Simulation summary

formula & space group & case & functional & theoretical E_gap [eV] \\
\hline
SrPb2I2Br4 & Pm & - & HSE06 & 3.16 \\
Ca3Ga4Si2 (calcium gallium silicide) & C2/m & (110) surface plane, 7.8 Å thick film & PBEsol & 0.00 \\
IrSn2 intermetallic & - & (311)-oriented film, t ≈ 8 Å, outermost Sn atoms replaced with Ga & HSE06 & 0.00 \\
Sc4FeBi intermetallic & C2/c & (001) surface plane, 7.7 Å thick film & HSE06 & 0.00 \\
Sn2MnTe4 (tin manganese telluride) & C2/m & (100) surface plane, 6.8 Å thick film & PBEsol & 0.00 \\
Nb2CoAl3 intermetallic & - & (10-10)-oriented film, slab thickness of about 13 Å, indexed in the ordered cell, Al atoms nearest the surface replaced with Ru & HSE06 & 0.00 \\
V4W3Cr intermetallic & P4/mmm & (110) surface plane, 6.4 Å thick film & r2SCAN & 0.00 \\
TaMo intermetallic & C2/m & (010) surface plane, 6.8 Å thick film & HISS+SOC & 0.00 \\
Pd2AgSn4 intermetallic & R-3m & (10-11) surface plane, 11.2 Å thick film & PBEsol & 0.00 \\
Zr2VS4Te2 & Cm & nanosheet, thickness of 2 layers & r2SCAN & 0.00 \\
ordered Hf0.75Ti0.25Br2.5I0.5 & Cm & - & HSE06+D3(BJ) & 0.72 \\
CaPtP & P-6m2 & (11-20) surface, 4.0 Å film & HISS & 0.00 \\
Ir3Pt2Pd intermetallic & P-1 & - & HSE06 & 0.00 \\
LaRuGe (lanthanum ruthenium germanide) & P4/nmm & (100) surface plane, 4.3 Å thick film & HISS & 0.00 \\
ScHf5C6 (scandium hafnium carbide) & - & (010)-oriented film, around 10 Å thick, {110} surface in the parent cubic setting, substitutional Ti on the outermost Hf sites & HSE06 & 0.00 \\
Li4SeO5 & C2/c & (001) surface, 7.8 Å film & HSE06 & 4.89 \\